First-principles data

Calculations on MgZr2Cu3 (space group P-3m1) with DFT-r2SCAN yield a states at the Fermi level per eV per atom of its element (Zr 4d) of 0.97 and a states at the Fermi level per eV per atom of its element (Cu 3d) of 0.11.